Computed values

AuCu₂In (I-4m2), Ag_Au defect, 1 in 9 by DFT-PBEsol -> electronic density of states near the Fermi level (within about 0.4 eV) 0.291 states/eV per atom
Mo2Se3Te (R3m), neutral Te vacancy, 24-atom cell, from the pure elements by rev-vdW-DF2 -> E_f 2.14 eV
AlGeTe₃, neutral Vac_Te defect in a sheet, 40-atom cell by DFT-HSE06 -> theoretical widest DOS gap near the Fermi level EF 1.801 eV, theoretical occupied-unoccupied gap 1.801 eV
rocksalt GaTe (Fm-3m), Br_Te defect, 1 in 27 by N12 (remark: doubtful) -> electronic density of states near the Fermi level (within about 0.4 eV) 0.462 states/eV per atom
Ag₃Cu, (110)-cut slab, about 8 Å thick ({100} on the underlying cubic axes), with Cd for the outermost Ag by HSE12s -> theoretical E_gap 0.00 eV
Sc4HfN5 (Immm) by DFT-PBEsol -> bulk elastic modulus 227 GPa
In₃Al₄As₇ (Cm) by HSEsol -> theoretical widest DOS gap near the Fermi level EF 1.370 eV, theoretical occupied-unoccupied gap 1.370 eV
SrAsH(110) slab (P2₁/m), 6.3 Å film by DFT-HSE06 -> CBM depth below vacuum 2.15 eV
Hf₂S₃Se (P3m1) by HSE06+D3(BJ) -> theoretical widest DOS gap near the Fermi level EF 1.350 eV, theoretical occupied-unoccupied gap 1.350 eV
Ta₂Mo₅C₃N₄ (P-6m2) by PET-MAD-S 1.6 (machine-learned potential) -> Hill-averaged shear modulus GH 139.1 GPa, E_Hill 354.2 GPa, elastic modulus C11 456.0 GPa, elastic modulus C12 154.5 GPa, elastic modulus C13 149.3 GPa, elastic modulus C33 525.8 GPa
LaAuBi₂ (P4/nmm), Ni_Au defect, 1 in 8 by PET-OMat-S (machine-learned potential) -> energy of substitution 0.66 eV
TiNbWRu (Pmmm), neutral Ru-on-W antisite, 32-atom cell, from the pure elements by PET-OMat-S (machine-learned potential) -> E_f -1.07 eV
Hf₅Si₃ (P6₃/mcm), In_Si defect, 1 in 12 by r2SCAN+rVV10 -> electronic density of states near the Fermi level (within about 0.4 eV) 0.447 states/eV per atom
2H-Ag, Li_Ag defect, 1 in 36 by r2SCAN+SOC -> electronic density of states near the Fermi level (within about 0.4 eV) 0.267 states/eV per atom
CuAg3Cd2Si2Te8 (C2) by DFT-HSE06 -> density 5.696 g cm⁻³, mean NN distance 2.623 Å, lattice parameter a 8.880 Å, cell parameter along the b axis 12.48 Å, lattice parameter c 8.888 Å, lattice parameter β (conventional cell) 90.01 degrees
Ca2IrB (R3m), neutral Ca vacancy (site 2 of 2), 28-atom cell by DFT-PBEsol -> electronic density of states near the Fermi level (within about 0.4 eV) 0.592 states/eV per atom
Ta3Al (Cmcm) by optB88-vdW (remark: doubtful: it includes the strain energy of another functional's geometry) -> E_f -0.14 eV atom⁻¹; vs lab value: Ta3Al (phase not stated): formation enthalpy = -37.2 kJ/mol (298 K, Knudsen effusion mass spectrometry)
HfSc₈Ge₃N₃ (Cm), middle pair by DFT-r2SCAN -> shortest Hf–Hf distance 4.107 Å
BaUSi2O8 (Cmcm), neutral H interstitial, 24-atom cell by PBEsol+U+D3(BJ)-ATM (remark: doubtful: differences from other cells or methods may come from unequal k-meshes, smearings or other settings) -> maximum site-projected spin moment 0.602 Bohr magnetons
LiFePb₂O₆ (C2/c) by PBEsol+DMFT (remark: not the ground state) -> theoretical E_gap 1.04 eV
YIrPtSi₂ (P4/nmm) by optB88-vdW -> electronic density of states near the Fermi level (within about 0.2 eV) 0.314 states/eV per atom
In₂ZrCl₆(001) slab (C2/m), 11.5 Å film by SOGGA -> ionization potential 6.56 eV
La4Zn3Si5 (P-6m2), Al substituting for Zn (site 2 of 2), 1 in 9 by DFT-HSE06 (remark: doubtful) -> energy of substitution -0.25 eV
Ca₄PtAu(101) slab (P4/mmm), 4.0 Å film by DFT-HSE06 -> electron work function 2.59 eV